{"formula": "Cu2FrLiNa2P2", "sg": "C2/m", "xc": "PET-MAD-S 1.6 (machine-learned potential)", "bulk elastic modulus [GPa]": 26}
{"formula": "CuHfZn", "sg": "P-62m", "case": "(10-10) slab, 17.5-Å-thick slab", "xc": "PBEsol", "WF [eV]": 3.98}
{"formula": "O6Sb2U", "sg": "C2/m", "case": "nanosheet, layer number N = 1", "xc": "r²SCAN+rVV10+SOC", "theoretical energy band gap [eV]": 2.24}
{"formula": "LaLi2NaP2", "sg": "P-3m1", "case": "(11-20) slab, 4.3-Å-thick slab", "xc": "r²SCAN+SOC", "remark": "doubtful: it includes the strain energy of another functional's geometry", "surface formation energy [J/m²]": 0.76}
{"formula": "Ir2Ni8Zn", "sg": "C2/m", "xc": "r²SCAN", "electronic DOS in a window of about ±0.4 eV centered on the Fermi energy [states/eV per atom]": 1.436}
{"formula": "Cr3Si-type Nb3Pt", "case": "calcium substituting for niobium (Ca_Nb), site fraction 1/24", "xc": "MACE-MPA-0 (machine-learned potential)", "substitution energy [eV]": 2.07}
{"formula": "Hf4C2SbAs", "sg": "P-6m2", "case": "(11-20) surface, 6.7 Å film", "xc": "r²SCAN+D3(BJ)-ATM", "electronic DOS in a window of about ±0.2 eV centered on the Fermi energy [states/eV per atom]": 0.505}
{"formula": "Cl2H4MnOS", "sg": "C2", "xc": "SCAN", "highest spin moment of any atom [μ_B]": 4.531}
{"formula": "1T-NbS2", "case": "antimony substituting for sulfur (Sb_S), site fraction 1/18", "xc": "SevenNet-l3i5 (machine-learned potential)", "remark": "doubtful: it includes the strain energy of another functional's geometry", "substitution energy [eV]": 1.47}
{"formula": "Mg2N3Ta", "sg": "C2/m", "xc": "PET-MAD-S 1.6 (machine-learned potential)", "lowest zone-center optical phonon frequency (negative if imaginary) [cm⁻¹]": 37.47}
{"formula": "Ga4Te3S", "sg": "P-3m1", "case": "Zn substituting for Ga (site 2 of 4), 1 in 24", "xc": "r²SCAN+D3(BJ)", "substitution energy [eV]": 0.69}
{"formula": "Bi2ClS2ScSe2", "sg": "Cm", "xc": "PBEsol", "effective mass of electrons [mₑ]": 0.22}
{"formula": "Mg2PtSiSr", "sg": "I4mm", "xc": "r²SCAN", "heat of formation [eV/atom]": -0.65}
{"formula": "HNaSb2Sr3", "sg": "Immm", "xc": "HSE06", "theoretical Eg (direct) [eV]": 1.617}
{"formula": "MnPdSi2Y", "sg": "I-4m2", "case": "(100) slab, 4.0-Å-thick slab", "xc": "r²SCAN", "remark": "doubtful", "spin polarisation in the vicinity of the Fermi level [%]": 52.60}
{"formula": "YScGa", "sg": "P4/nmm", "case": "(100) surface, 10.6 Å film", "xc": "PBEsol", "electronic DOS in a window of about ±0.2 eV centered on the Fermi energy [states/eV per atom]": 1.758}
{"formula": "AgCd2GaS4", "sg": "Pmn21", "case": "Ni substituting for Ga, 1 in 4", "xc": "optB88-vdW", "theoretical energy separation between the highest filled and lowest empty states [eV]": 0.137}
{"formula": "TaNbMo2C2", "sg": "P3m1", "xc": "optB88-vdW", "electronic DOS in a window of about ±0.4 eV centered on the Fermi energy [states/eV per atom]": 0.395}
{"formula": "Ti3AgCu4", "sg": "Pmm2", "case": "Au substituting for Ag, 1 in 4", "xc": "PBEsol", "electronic DOS in a window of about ±0.4 eV centered on the Fermi energy [states/eV per atom]": 0.803}
{"formula": "PdS2V", "sg": "P-6m2", "case": "(11-20) slab, 4.6-Å-thick slab", "xc": "HSE06", "remark": "doubtful: it includes the strain energy of another functional's geometry", "surface formation energy [J/m²]": 1.08}
{"formula": "FeNaO8S2", "sg": "C2/m", "case": "ruthenium substituting for iron (Ru_Fe), site fraction 1/4", "xc": "MS-PBEl", "remark": "not the ground state", "total spin moment ms of the cell [μ_B]": 16, "highest spin moment of any atom [μ_B]": 4.162}
{"formula": "Cu2S3Zr", "case": "iodine substituting for sulfur (I_S) (next to 2 Cu and 2 Zr) in a sheet, site fraction 1/18", "xc": "r²SCAN", "lattice constant a [Å]": 3.648, "b-axis lattice constant [Å]": 11.05, "vertical distance between the top and bottom atoms [Å]": 3.555, "average distance from the dopant site to its 4 nearest neighbors [Å]": 2.861, "change in the in-plane area per atom [%]": 0.404}
{"formula": "MgN2Zn2", "sg": "P-3m1", "case": "(11-20) slab, 9.9-Å-thick slab", "xc": "WC", "surface formation energy [J/m²]": 2.10}
{"formula": "Br3CsNi", "sg": "P63/mmc", "case": "(11-20) slab, 7.4-Å-thick slab", "xc": "HISS", "CBM depth below vacuum [eV]": 2.84}
{"formula": "AlLa2Rh3", "sg": "R-3m", "case": "neutral rhodium on the lanthanum site (Rh_La), vs. pure elements, 24 atoms/cell", "xc": "r²SCAN", "formation energy E_f [eV]": 2.03}
{"formula": "Br2Ni", "sg": "P21/c", "xc": "r²SCAN+rVV10", "lattice constant a [Å]": 5.693, "b-axis lattice constant [Å]": 3.997, "length of lattice vector c [Å]": 6.265, "mass per unit volume [g/cm³]": 5.136, "average nearest-neighbor distance [Å]": 2.336, "avg. distance from Br to its 2 NNs [Å]": 2.338, "experiment": "Br2Ni (R-3m): density 5.1 g/cm³"}
{"formula": "S4SnZr", "sg": "P21", "xc": "r²SCAN+D3(BJ)-ATM", "heat of formation [eV/atom]": -1.10}
{"formula": "AgPb2S4Y", "sg": "P2/m", "xc": "r²SCAN", "avg. distance from Pb to its 6 NNs [Å]": 2.973}
{"formula": "CsAgF3", "sg": "I4/mcm", "xc": "r²SCAN", "heat of formation [eV/atom]": -2.10}
{"formula": "LiNbO3", "sg": "Pm", "case": "rhenium substituting for niobium (Re_Nb), site fraction 1/6", "xc": "r²SCAN", "lattice constant a [Å]": 3.903, "b-axis lattice constant [Å]": 3.908, "length of lattice vector c [Å]": 4.069, "average distance from the dopant site to its 5 nearest neighbors [Å]": 1.923, "relative change in volume per atom [%]": -0.872}
{"formula": "In4MgPt", "sg": "I4/mcm", "case": "(100) slab, 10.3-Å-thick slab", "xc": "r²SCAN", "remark": "doubtful", "electronic DOS in a window of about ±0.2 eV centered on the Fermi energy [states/eV per atom]": 0.540}
{"formula": "GaVO4", "sg": "Cmcm", "case": "(110) surface, 4.6 Å film", "xc": "SOGGA", "theoretical Eg (direct) [eV]": 2.404}